single-layer In2S3 with an α-In2Se3-type structure, at -4% biaxial strain, in a form that is polar, but stacked as AbBaC, on the polar form's lattice; r2SCAN+rVV10 (remark: not checked against measurements); energy relative to the polar form: 9.77 meV per 5-atom cell